First-principles data

[r2SCAN meta-GGA] Ta2CrIr (P4/mmm), at 4 GPa (remark: doubtful): largest Ta–ligand distance in the first coordination shell = 3.298 Å
[r2SCAN meta-GGA] wolframite indium tantalate (P2/c), -1% uniaxial strain along [010]: largest Ta–ligand distance in the first coordination shell = 2.125 Å, mean ε_trans = 0.319 %
[r2SCAN meta-GGA] monoclinic Ta₅Ru intermetallic (C2/m), -1.5% uniaxial strain along [010]: largest Ta–ligand distance in the first coordination shell = 3.329 Å, mean ε_trans = 0.552 %
[r2SCAN meta-GGA] M-type LuTaO4 (C2/c), -1.5% uniaxial strain along [001]: largest Ta–ligand distance in the first coordination shell = 1.939 Å, mean ε_trans = 0.476 %
[HSE06 hybrid DFT] orthorhombic tantalum pentoxide (Cmmm), at 3 GPa: largest Ta–ligand distance in the first coordination shell = 2.189 Å, relative change in volume ΔV/V_0 = -1.203 %
[r2SCAN meta-GGA] orthorhombic Ti₃TaNb₂W₃Al₃ (Imm2), -1% biaxial strain in the (001) plane: largest Ta–ligand distance in the first coordination shell = 2.770 Å, relative change in the (001) interplanar spacing = 1.442 %
[r2SCAN meta-GGA] orthorhombic hafnium tantalum niobium carbide (HfTaNbC₃) (Imm2), -1.5% uniaxial strain along [100]: largest Ta–ligand distance in the first coordination shell = 2.267 Å, mean ε_trans = 0.331 %
[r2SCAN meta-GGA] monoclinic tantalum oxide (Ta₆O) (C2/m), -1.2% biaxial strain in the (001) plane: largest Ta–ligand distance in the first coordination shell = 2.247 Å, relative change in the (001) interplanar spacing = 1.235 %
[GGA-PBEsol] orthorhombic TaPd₂ intermetallic (Cmcm), +0.8% biaxial strain in the (001) plane: largest Ta–ligand distance in the first coordination shell = 2.839 Å, relative change in the (001) interplanar spacing = -0.765 %
[r2SCAN meta-GGA] orthorhombic TaNb₂Cr₂Mo intermetallic (Cmmm), +1.2% biaxial strain in the (010) plane: largest Ta–ligand distance in the first coordination shell = 3.208 Å, relative change in the (010) interplanar spacing = -1.261 %
[r2SCAN meta-GGA] monoclinic TaAu₅ intermetallic (C2/m), +1.5% biaxial strain in the (001) plane: largest Ta–ligand distance in the first coordination shell = 3.023 Å, relative change in the (001) interplanar spacing = -2.175 %
[r2SCAN meta-GGA] TaMo3 (Immm): largest Ta–ligand distance in the first coordination shell = 2.787 Å
[HSE06 hybrid DFT] tetragonal iron(III) tantalate (I-4m2), -3.6% biaxial strain in the (001) plane: largest Ta–ligand distance in the first coordination shell = 2.024 Å, relative change in the (001) interplanar spacing = 5.656 %
[r2SCAN meta-GGA] TaW3 (Immm): largest Ta–ligand distance in the first coordination shell = 2.795 Å
[r2SCAN meta-GGA] TaSi (Pnma): largest Ta–ligand distance in the first coordination shell = 2.687 Å
[r2SCAN meta-GGA] monoclinic tantalum selenide (Ta₂Se₃) (P2₁/m), -2.4% biaxial strain in the (100) plane: largest Ta–ligand distance in the first coordination shell = 3.014 Å, relative change in the (100) interplanar spacing = 1.528 %
[r2SCAN meta-GGA] orthorhombic TaRh₂ intermetallic (Cmcm), -2.4% biaxial strain in the (010) plane: largest Ta–ligand distance in the first coordination shell = 3.104 Å, relative change in the (010) interplanar spacing = 2.796 %
[r2SCAN meta-GGA] orthorhombic hafnium tantalum nickel silicide (HfTaNi₄Si₄) (Cmmm), at 15 GPa: largest Ta–ligand distance in the first coordination shell = 2.992 Å, relative change in volume ΔV/V_0 = -6.247 %
[r2SCAN meta-GGA] orthorhombic Ta₂ZnAl intermetallic (Amm2), +2% biaxial strain in the (001) plane: largest Ta–ligand distance in the first coordination shell = 3.067 Å, relative change in the (001) interplanar spacing = -1.542 %
[r2SCAN meta-GGA] TaMo5 (P2/m), +2% uniaxial strain along [100]: largest Ta–ligand distance in the first coordination shell = 2.792 Å, mean ε_trans = -0.614 %
[GGA-PBEsol] orthorhombic Zr₆Ta₃Ir₂Rh intermetallic (Cmmm), +0.75% biaxial strain in the (100) plane: largest Ta–ligand distance in the first coordination shell = 3.435 Å, relative change in the (100) interplanar spacing = -0.743 %
[r2SCAN meta-GGA] M'-yttrium tantalate (P2/c), -1.5% biaxial strain in the (010) plane: largest Ta–ligand distance in the first coordination shell = 2.196 Å, relative change in the (010) interplanar spacing = 1.479 %
[r2SCAN meta-GGA] orthorhombic cobalt zirconium tantalum silicide (Co₄ZrTaSi₄) (Cmmm), +0.8% biaxial strain in the (001) plane: largest Ta–ligand distance in the first coordination shell = 3.032 Å, relative change in the (001) interplanar spacing = -0.422 %
[r2SCAN+D3(BJ)] monoclinic TaWSe₃S (Pm), +1.5% biaxial strain in the (001) plane: largest Ta–ligand distance in the first coordination shell = 2.587 Å, relative change in the (001) interplanar spacing = -0.506 %